DFT results

We ran DFT-PBEsol on In3AlP3As (Aem2) and found that its calculated energy band gap is 0.8 eV. We ran PBEsol0 on cubic BaTiO3 (Pm-3m) and found that its calculated energy band gap is 3.8 eV. In the lab, it shows a band gap of 3.41 eV (thermal gap from high-temperature equilibrium conductivity (above 600 C), conductivity minimum vs PO2).